Simulation summary

Calculations on holes in rhombohedral AgAsF6 in R-3 with HSE06+SOC (remark: The holes are so heavy that they may hop rather than move in bands, which the calculation assumes) yield a 300 K Seebeck coefficient when doped to 1e+18 carriers per cubic centimeter of 883 μV K⁻¹, a 300 K Seebeck coefficient when doped to 1e+19 carriers per cubic centimeter of 685 μV K⁻¹, a 300 K Seebeck coefficient when doped to 1e+20 carriers per cubic centimeter of 486 μV K⁻¹ and a 300 K Seebeck coefficient when doped to 1e+21 carriers per cubic centimeter of 286 μV K⁻¹.
With r2SCAN+U, we obtain for tetragonal Ag2NiF6 in P42/mnm (remark: has imaginary modes) a most negative vibrational frequency of the lattice of -98 1/cm.
With r2SCAN+U, we obtain for monoclinic Ba3CoO4 in C2/c (remark: has imaginary modes; without LO-TO splitting) a maximum zone-center phonon frequency (no LO-TO splitting) of 611 1/cm.
Calculations on rhombohedral PdPt3S8 in R-3m with r2SCAN+rVV10 and r2SCAN yield a mean LO phonon frequency ωLO of 39 meV.
With DFT (r2SCAN), we obtain for Sr3(BO3)P in P63/mmc a band center of the strongest IR absorption of 1254 1/cm, a maximum IR mode intensity of 3083 km/mol, a sum of infrared (IR) band intensities of 5746 km/mol and a highest infrared-active longitudinal optical mode frequency of 1300 1/cm.
With DFT (r2SCAN), we obtain for Sr5Au2O8 in I4/mmm a band center of the strongest IR absorption of 532 1/cm, a maximum IR mode intensity of 3137 km/mol, a sum of infrared (IR) band intensities of 7473 km/mol and a highest infrared-active longitudinal optical mode frequency of 619 1/cm.
With DFT (r2SCAN), we obtain for Na2Zn(PO4)(OH) in P21/c a Na RMS displacement per axis at 0 K of 0.069 angstrom, a Zn RMS displacement per axis at 0 K of 0.045 angstrom, a H RMS displacement per axis at 0 K of 0.127 angstrom, a P RMS displacement per axis at 0 K of 0.044 angstrom and an O RMS displacement per axis at 0 K of 0.064 angstrom.
With DFT (r2SCAN), we obtain for L10 NiPt (T = 600 K) (remark: metallic, and in good metals electrons carry most of the heat; by PBEsol, their part is 170 W/(m K) at 300 K; the lattice part leaves out scattering by electrons, so may be too high) a κ_lat of 3.1 W/mK, an isotope-pure lattice thermal conductivity (LTC) of 3.1 W/mK, a lattice thermal conductivity κL for 100 nm grains of 2.6 W/mK, a phonon thermal diffusivity Dph of 0.99 mm²/s, a CV of 3.12 MJ/(m³ K) and a heat-capacity-weighted anharmonic linewidth (% of frequency) of 4.5.
Calculations on CuNiP2O7 in C2 with r2SCAN+U yield a phonon cut-off frequency ν_max of 1241 1/cm, a highest zone-center longitudinal optical phonon frequency of 1241 1/cm, a mean vibrational frequency of 485 1/cm, a θD (from mean phonon frequency) of 931 K, a largest phonon DOS gap of 180 1/cm and a zero-point energy of 90.2 meV atom⁻¹.
With hybrid DFT (HSE06), we obtain for CB electrons in hexagonal CsNdO2 in P63/mmc a (PF/τ)_max (300 K) of 11 ×10¹⁰ W/(m K² s), a (PF/τ)_max (600 K) of 32 ×10¹⁰ W/(m K² s) and a (PF/τ)_max (900 K) of 56 ×10¹⁰ W/(m K² s).
Calculations on Zn2FeRh3O8 in R-3m (at 300 K) with r2SCAN+U yield a phonon thermal conductivity in the a direction inside one 100 nm grain of 15 W/mK, a lattice thermal conductivity along the b axis within a single 100 nm grain of 15 W/mK and a lattice contribution to the thermal conductivity along c within one grain of size 100 nm of 11 W/mK.
Calculations on monoclinic Mn2CrSe6 in C2/m (T = 300 K) with r2SCAN+rVV10 yield a wavenumber below which vibrational modes carry 50% of the heat current of 55 1/cm and a wavenumber below which vibrational modes carry 90% of the heat current of 101 1/cm.
Calculations on monoclinic Na3BiO4 in P2/c (T = 600 K) with DFT (r2SCAN) yield a κ_lat of 1.6 W/mK, an isotope-pure lattice thermal conductivity (LTC) of 1.6 W/mK, a lattice thermal conductivity κL for 100 nm grains of 1.4 W/mK, a phonon thermal diffusivity Dph of 0.51 mm²/s, a CV of 3.05 MJ/(m³ K) and a heat-capacity-weighted anharmonic linewidth (% of frequency) of 7.5.
Calculations on CdGeN2 in I-42d (at 600 K) with DFT (r2SCAN) yield a phonon thermal conductivity in the a direction inside one 100 nm grain of 5.6 W/mK, a lattice thermal conductivity along the b axis within a single 100 nm grain of 5.6 W/mK and a lattice contribution to the thermal conductivity along c within one grain of size 100 nm of 5.0 W/mK.
With HSE06+SOC, we obtain for holes in Rb3MgH5 in I4/mcm a 600 K Seebeck coefficient when doped to 1e+18 carriers per cubic centimeter of 618 μV K⁻¹, a 600 K Seebeck coefficient when doped to 1e+19 carriers per cubic centimeter of 420 μV K⁻¹, a 600 K Seebeck coefficient when doped to 1e+20 carriers per cubic centimeter of 230 μV K⁻¹ and a 600 K Seebeck coefficient when doped to 1e+21 carriers per cubic centimeter of 78 μV K⁻¹.
Calculations on orthorhombic CaGeS2 in Pmc21 (T = 300 K) with DFT (r2SCAN) yield a force from third-order IFCs as % of that from second-order IFCs at classical thermal displacements of 20, a percentage of the inverse lifetime of heat-carrying phonons due to four-phonon collisions of 9 and a wave-like tunneling share of κL in percent of 8.
Calculations on tetragonal AgCd2InS4 in I-42m with hybrid DFT (HSE06) yield a high-frequency dielectric constant ε∞ of 5.48, a refraction index of 2.34, a birefringence δ of 0.012, a normal-incidence reflectance below the band gap of 0.161 and an electronic polarizability αe of 28.2 Å³ per formula unit.
With HSE06+SOC, we obtain for holes in rhombohedral BaCa2(AsO4)2 in R-3 (remark: The holes are so heavy that they may hop rather than move in bands, which the calculation assumes) a 600 K Seebeck coefficient when doped to 1e+18 carriers per cubic centimeter of 863 μV K⁻¹, a 600 K Seebeck coefficient when doped to 1e+19 carriers per cubic centimeter of 665 μV K⁻¹, a 600 K Seebeck coefficient when doped to 1e+20 carriers per cubic centimeter of 466 μV K⁻¹ and a 600 K Seebeck coefficient when doped to 1e+21 carriers per cubic centimeter of 268 μV K⁻¹.
With hybrid DFT (HSE06), we obtain for monoclinic ZnTiSiO5 in Cc a high-frequency dielectric constant ε∞ of 3.59, a refraction index of 1.89, a birefringence δ of 0.070, a normal-incidence reflectance below the band gap of 0.095 and an electronic polarizability αe of 10.4 Å³ per formula unit.
With DFT (r2SCAN), we obtain for double perovskite Ca2AlNbO6 an αa (300 K) of 12.4 ×10⁻⁶ K⁻¹, a thermal expansion coefficient along the b axis at room temperature of 2.4 ×10⁻⁶ K⁻¹ and a linear thermal expansion coefficient along the c axis at room temperature of 11.9 ×10⁻⁶ K⁻¹.
With DFT (r2SCAN), we obtain for BaCdAsF in P4/nmm (at 300 K) a κL along a of 3.6 W/mK, a κ_lat (b axis) of 3.6 W/mK and a lattice thermal conductivity along the c axis of 2.2 W/mK.
With DFT (r2SCAN), we obtain for AgZn2GaS4 in I-42m (at 600 K) a median phonon mean free path for heat conduction of 37 nm, a median group velocity of heat-carrying phonons of 2.3 km s⁻¹ and a median lifetime of the phonons responsible for heat conduction of 14 ps.
Calculations on tetragonal YB4 in P4/mbm with HSE06+SOC yield an undoped Seebeck coefficient at room temperature of 2 μV K⁻¹, an undoped Seebeck coefficient at 600 K of 3 μV K⁻¹ and an undoped Seebeck coefficient at 900 K of 3 μV K⁻¹.
Calculations on CB electrons in monoclinic La2AlN3 in C2/c with HSE06+SOC yield a 300 K Seebeck coefficient when doped to 1e+18 carriers per cubic centimeter of -525 μV K⁻¹, a 300 K Seebeck coefficient when doped to 1e+19 carriers per cubic centimeter of -329 μV K⁻¹, a 300 K Seebeck coefficient when doped to 1e+20 carriers per cubic centimeter of -154 μV K⁻¹ and a 300 K Seebeck coefficient when doped to 1e+21 carriers per cubic centimeter of -48 μV K⁻¹.